* BaSi7P10 [P1]: DD-RSH-CAM with spin-orbit coupling calculated minimum direct energy gap less the fundamental gap with the dielectric-dependent range-separated hybrid DD-RSH-CAM 0.10 eV
* Ga₂GeSe [I-42d, #122]: DD-RSH-CAM with spin-orbit coupling calculated minimum direct energy gap less the fundamental gap with the dielectric-dependent range-separated hybrid DD-RSH-CAM 0.00 eV